## Ru(0001) slab, initially bare, with I surface coverage of 4.0 atoms per square nanometre, A = 0.76 nm² per surface cell
r²SCAN+rVV10 results
remark: from a provisional projection
average back-bond ICOHP to Ru before surface modification (bonds that stay intact, surface Ru that receives 1 added I): -1.57 eV
post-modification mean ICOHP of surviving Ru-Ru back bonds at surface Ru bonded to 1 added I: -1.52 eV